{"formula": "MgIn₂Se₄ (magnesium indium selenide)", "sg": "I-42m", "case": "(101) facet, 10.3 Å film", "xc": "HSE06", "surface energy per unit area [J/m2]": 0.4}
{"formula": "Zr2TiCu", "sg": "P4/mmm", "case": "(110) surface, 4.3 Å film", "xc": "PET-MAD-S 1.6 (machine-learned potential)", "surface energy per unit area [J/m2]": 1.6}